Calculated properties

At the r2SCAN+U level, CuNiAuO4 (Imma) (remark: without LO-TO splitting) shows a top zone-centre optical mode of 572 1/cm.

According to HSE06 with spin–orbit coupling, n-type carriers in rhombohedral NbCu3SeS3 (R3m) has a Seebeck coefficient α for a doping density of 1e+18/cm³ at 600 K of -700 μV/K, a Seebeck coefficient α for a doping density of 1e+19/cm³ at 600 K of -502 μV/K, a Seebeck coefficient α for a doping density of 1e+20/cm³ at 600 K of -306 μV/K and a Seebeck coefficient α for a doping density of 1e+21/cm³ at 600 K of -125 μV/K.

According to r²SCAN, monoclinic Zn2MgTeO6 (C2/c) (calculated at 300 K) has a frequency below which phonons contribute 50% of κ_L in 100 nm grains of 62 1/cm and a frequency below which phonons contribute 90% of κ_L in 100 nm grains of 214 1/cm.

At the r2SCAN+U and HSE06 level, orthorhombic Sr2AlVO5 (strontium aluminum vanadium oxide) (Ima2) shows an elastic constant C44 of 75.1 GPa, an elastic constant C55 of 66.8 GPa and an elastic constant C66 of 74.8 GPa.

According to HSE06 with spin–orbit coupling, holes in the valence band of monoclinic YAl3O6 (yttrium aluminum oxide) (C2/c) has a Seebeck coefficient α for a doping density of 1e+18/cm³ at 600 K of 736 μV/K, a Seebeck coefficient α for a doping density of 1e+19/cm³ at 600 K of 537 μV/K, a Seebeck coefficient α for a doping density of 1e+20/cm³ at 600 K of 340 μV/K and a Seebeck coefficient α for a doping density of 1e+21/cm³ at 600 K of 148 μV/K.

At the r²SCAN level, monoclinic Ba6ZnRu2O12 (barium zinc ruthenium oxide) (C2/m) shows a phonon free energy at 50 K of 50 meV/atom, a phonon free energy at 100 K of 47 meV/atom, a phonon free energy at 200 K of 34 meV/atom, a phonon free energy at 298 K of 11 meV/atom, a phonon free energy at 600 K of -97 meV/atom and a phonon free energy at 1000 K of -298 meV/atom.

At the r²SCAN level, orthorhombic Ba2Ga2O5 (barium gallium oxide) (Imma) shows a formation energy of -2.46 eV per atom.

At the r2SCAN+rVV10 and r2SCAN level, KNdSiS4 (P21) (remark: signs depend on the cell's orientation) shows a piezoelectric matrix element e14 (stress-charge form) of -0.02 C/m², a piezoelectric matrix element e16 (stress-charge form) of -0.05 C/m², a piezoelectric matrix element e21 (stress-charge form) of 0.15 C/m², a piezoelectric matrix element e22 (stress-charge form) of 0.64 C/m², a piezoelectric matrix element e23 (stress-charge form) of -0.06 C/m² and a piezoelectric matrix element e25 (stress-charge form) of -0.02 C/m².

At the r2SCAN+U level, orthorhombic BaNiF5 (barium nickel fluoride) (P212121) shows a Ba-projected mean phonon frequency of 97 1/cm, a Ni-projected mean phonon frequency of 325 1/cm and a F-projected mean phonon frequency of 296 1/cm.

At the r2SCAN with spin–orbit coupling level, monoclinic AsSe2 (C2/m) (remark: The undoped crystal's own electrons and holes change the coefficient by 10 μV/K or more up to 10¹⁹ per cm³ at 900 K, and the second set's often at heavier doping and lower temperature too. Those values hang on the gap, and on giving electrons and holes the same relaxation time. r2SCAN usually makes a gap too narrow. HSE06 gives these bands a gap of 1.06 eV) shows a Seebeck coefficient S (undoped, DOS scattering, 600 K) of 193 μV/K and a Seebeck coefficient S (undoped, DOS scattering, 900 K) of 160 μV/K.

At the r2SCAN+U and HSE06 level, monoclinic ZrTiMoO6 (zirconium titanium molybdenum oxide) (Pc) (remark: signs depend on the cell's orientation) shows a d11 coefficient of -1.0 pC/N, a d12 coefficient of -1.4 pC/N, a d13 coefficient of -0.5 pC/N, a d15 coefficient of -0.3 pC/N, a d24 coefficient of 0.2 pC/N and a d26 coefficient of -5.0 pC/N.

At the r²SCAN level, tetragonal ordered Mg0.5Cd0.25Zn0.25O (I-42m) (calculated at 600 K) shows a 50% thermal conductivity accumulation frequency of 71 1/cm and a 90% thermal conductivity accumulation frequency of 245 1/cm.

At the r²SCAN level, TlClO3 (R3m) shows a specific heat capacity at constant volume c_V (T = 298 K) of 0.329 J/(g K).

According to r2SCAN+U, orthorhombic manganese orthostannate (Imma) (remark: without LO-TO splitting) has a top zone-centre optical mode of 619 1/cm.

At the r2SCAN+U level, Rb2CrF6 (Fm-3m) shows a √⟨u²⟩ per Cartesian component for Rb at 0 K of 0.055 angstrom, a √⟨u²⟩ per Cartesian component for Cr at 0 K of 0.047 angstrom and a √⟨u²⟩ per Cartesian component for F at 0 K of 0.074 angstrom.

At the r²SCAN level, inverse spinel CuGa2O4 (Imma) shows an average on-site harmonic force constant for copper of 230 N/m, an average on-site harmonic force constant for gallium of 291 N/m and an average on-site harmonic force constant for oxygen of 228 N/m.

According to r2SCAN and r2SCAN+rVV10, monoclinic GeO2N (Pm) has a highest longitudinal-optic (LO) polar mode frequency of 2409 1/cm.

At the r2SCAN+rVV10 and r2SCAN level, orthorhombic Ge4Se9 (Pca21) (remark: signs depend on the cell's orientation) shows a d15 coefficient of 9.6 pC/N, a d24 coefficient of 2.2 pC/N, a d31 coefficient of -0.4 pC/N, a d32 coefficient of 0.3 pC/N and a d33 coefficient of 2.7 pC/N.

According to r²SCAN, monoclinic Ca2HfSnN4 (calcium hafnium tin nitride) (P2/m) has a √⟨u²⟩ per Cartesian component for Ca at 0 K of 0.044 angstrom, a √⟨u²⟩ per Cartesian component for Hf at 0 K of 0.029 angstrom, a √⟨u²⟩ per Cartesian component for Sn at 0 K of 0.032 angstrom and a √⟨u²⟩ per Cartesian component for N at 0 K of 0.054 angstrom.

At the r2SCAN+rVV10 level, monoclinic SnHgAg2Te2S2 (C2) shows an Ag-projected mean phonon frequency of 71 1/cm, a Hg-projected mean phonon frequency of 56 1/cm, a Sn-projected mean phonon frequency of 133 1/cm, a Te-projected mean phonon frequency of 107 1/cm and a S-projected mean phonon frequency of 235 1/cm.

At the r²SCAN level, orthorhombic LiCaN (lithium calcium nitride) (Pnma) (calculated at 300 K) shows a 50% thermal conductivity accumulation frequency of 103 1/cm and a 90% thermal conductivity accumulation frequency of 251 1/cm.

At the r²SCAN level, rhombohedral BaMg2P2O8 (R-3) (calculated at 600 K) shows a median group speed of heat-carrying modes in the direction of poorest heat conduction of 2.2 km s⁻¹ and a median lifetime of heat-carrying phonons along the direction of lowest thermal conductivity of 5.0 ps.

According to r²SCAN, tetragonal ScInP2O8 (I-4m2) has a phonon free energy at 50 K of 91 meV/atom, a phonon free energy at 100 K of 90 meV/atom, a phonon free energy at 200 K of 84 meV/atom, a phonon free energy at 298 K of 71 meV/atom, a phonon free energy at 600 K of 2 meV/atom and a phonon free energy at 1000 K of -142 meV/atom.

At the r²SCAN level, rhombohedral KScS2 (potassium scandium sulfide) (R-3m) shows a K c-axis RMS displacement at 298 K of 0.107 angstrom, a √⟨u_⊥c²⟩ of K at 298 K of 0.121 angstrom, a Sc c-axis RMS displacement at 298 K of 0.091 angstrom, a √⟨u_⊥c²⟩ of Sc at 298 K of 0.085 angstrom, a S c-axis RMS displacement at 298 K of 0.088 angstrom and a √⟨u_⊥c²⟩ of S at 298 K of 0.087 angstrom.